Calculated properties

With r2SCAN meta-GGA, we obtain for Cu substituting for Ta at the (10-12) twin boundary in WC-type TaN (substituting on the most compressed Ta site, one solute atom per 0.69 nm²) (remark: not checked against measurements) a bulk-to-segregation-site energy difference for the solute, substitutional in bulk TaN as reference (negative = exothermic segregation) of -0.11 eV.